DFT results

Task: estimate the PBEsol+D3(BJ) result for AgSn [P2/m].
Answer: volume 20 Å³/atom

Q: What does HSE06 give for PtRh2Ga [Cmmm]?
A: The energy of formation is -0.5 eV/atom.

Q: What does HSE06 give for ordered Ge0.375Si0.625 [R3m] (+1.6% strain along [0001], no Poisson relaxation)?
A: The mean distance to the nearest neighbour is 2.397 Å, the shortest distance from Si to its first shell of neighbours is 2.379 Å and the longest distance from Si to its first shell of neighbours is 2.436 Å.

Q: What does PBEsol+D3 give for Ca4TeSF4 [C2/m] (lattice parameters set to Ca4SeSF4 values)?
A: The computed smallest direct gap is 2.279 eV.

Q: What does r2SCAN give for NbCrCo [Imma] (P = 3 GPa)?
A: The density of states within about 0.2 eV of the Fermi level is 1.237 states/eV per atom.

Q: What does PBEsol give for nickel carbodiimide [Cmcm]?
A: The energy of formation is 0.2 eV/atom.

Q: What does PET-OMat-S+D3(BJ) (machine-learned potential) give for In2Al5As7 [I-4m2]?
A: The energy of formation is -0.3 eV/atom.

Task: estimate the r2SCAN result for gamma-titanium aluminide [P4/mmm] (remark: without LO-TO splitting).
Answer: top optical phonon 314 cm-1

Q: What does PET-OMAD-S (machine-learned potential) give for Ba2Au3Si [Pmm2]?
A: The shear modulus (Hill average) is 19.85 GPa, the Young's modulus (Hill average) is 52.93 GPa, the Poisson's ratio (Hill average) is 0.333, the longitudinal speed of sound in a polycrystal is 2.943 km/s, the transverse speed of sound in a polycrystal is 1.472 km/s and the elastic Debye temperature is 163.9 K.

Q: What does r2SCAN give for CuAl [P6/mmm]?
A: The density is 5.051 g/cm³, the mean distance to the nearest neighbour is 2.503 Å, the lattice constant a is 4.982 Å, the lattice constant c is 4.154 Å and the mean distance from the Cu site to its 10 nearest neighbours is 2.505 Å.
Experimentally, CuAl (body-centered orthorhombic) has a density of 5.13 g/cm³.

Q: What does WC give for dimanganese boride [I4/mcm]?
A: The density of states within about 0.2 eV of the Fermi level is 0.812 states/eV per atom.

Task: estimate the SG4 result for TiSn [I4/mmm].
Answer: volume 21 Å³/atom

Task: estimate the SevenNet-l3i5 (machine-learned potential) result for ordered Zr0.5Ti0.5As [P63mc].
Answer: volume 19 Å³/atom

Task: estimate the r2SCAN result for ScW5 [Cmmm].
Answer: volume 16 Å³/atom

Task: estimate the PBEsol result for Ti3Cu4 [I4/mmm] (+2% equibiaxial strain in (001), other strain components zero).
Answer: net moment 0.0 μB/atom

Q: What does PBEsol give for GaAl2P2Sb [I-4m2]?
A: The elastic constant C33 is 110.3 GPa, the elastic constant C44 is 47.99 GPa, the Poisson's ratio (Hill average) is 0.270, the Vickers hardness (empirical estimate) is 5.923 GPa, the longitudinal speed of sound in a polycrystal is 5.804 km/s and the transverse speed of sound in a polycrystal is 3.259 km/s.